Calculations on a Zn vacancy in ZnO (charge state 0, S = 1, approximately Cs symmetry) with HSE06 yield a net spin on all the O atoms of 1.97 electrons and a net spin on all the Zn atoms of 0.03 electrons.
Calculations on an oxygen divacancy in baddeleyite (ZrO2) (net charge +1, electron spin 1/2, host O sites with 4 bonds to Zr averaging 2.21 Å and 3 averaging 2.09 Å, symmetry close to C1) with DD-PBE0 on HSE06 geometries yield a net spin on all the O atoms of 0.32 electrons and a net spin on all the Zr atoms of 0.68 electrons.
With PBEsol on HSE06 geometries, we obtain for a vanadium dopant on a Si site in quartz (SiO2) (P3_221) (spin-1/2 center with charge 0 and roughly C2 symmetry) a net spin on all the O atoms of 0.10 electrons, a net spin on all the Si atoms of 0.02 electrons and a net spin on all the V atoms of 0.88 electrons.